DFT results

ordered Mg0.4Hg0.2Zn0.4Se (R3m), (11-20) slab, 8.3 Å thick film by DFT (r2SCAN) => surface energy σ 0.37 J/m^2
CaZn3Ge2 (C2/m), (100) slab, 14.4 Å thick film by DFT (LDA) (remark: doubtful: it includes the strain energy of another functional's geometry) => surface energy σ 0.99 J/m^2
ordered W0.8Mo0.2Si2 (C2/m), (100) slab, 8.3 Å thick film by SCAN+rVV10 (remark: doubtful: it includes the strain energy of another functional's geometry) => surface energy σ 2.88 J/m^2
TaWMo2P4 (P3m1), (11-20) surface, 6.4 Å film by DFT-PBEsol => surface energy σ 2.68 J/m^2
ScCoPtGa (F-43m), (110) slab, 6.5 Å thick film by DFT (r2SCAN) (remark: doubtful: it includes the strain energy of another functional's geometry) => surface energy σ 1.62 J/m^2
Fe3Al (P63/mmc), (10-11) surface, 9.0 Å film by DFT (LDA) (remark: doubtful: it includes the strain energy of another functional's geometry) => surface energy σ 2.81 J/m^2
Zn4Al3 (P6_3/m), (0001) slab, 4.6 Å thick film by DFT-PBEsol => surface energy σ 0.73 J/m^2
RbCuTe3 (C2/c), (001) slab, 3.8 Å thick film by optB88-vdW (remark: doubtful: it includes the strain energy of another functional's geometry) => surface energy σ 0.33 J/m^2